Simulation summary

Ca2Ir2In (Immm) by PET-OMAD-S (machine-learned potential) → lowest optical phonon at the zone centre (negative if imaginary) 96.01 cm⁻¹